InB5N6 [P-6m2, #187] by r2SCAN+D3(BJ) (remark: doubtful) => N(E) within ~0.4 eV of EF 0.075 states/eV per atom
Hf2N2S [P6_3/mmc, #194], (0001) in-plane biaxial strain of -4.5% by GGA-PBE => calculated min. direct gap 2.413 eV
MnCdTe2 [Cm, #8], +3% strain applied along the [100] axis by HSE => maximum site-projected spin moment 4.432 Bohr magnetons
tetragonal tungsten trioxide [P4/ncc, #130] by r²SCAN => structural energy difference relative to the P-421m form 1.28 meV per atom